{"compound": "NbMoCo6 intermetallic", "space_group": "P-6m2", "system": "pressurized to 2.5 GPa", "method": "PBE", "computed E_gap [eV]": 0.00}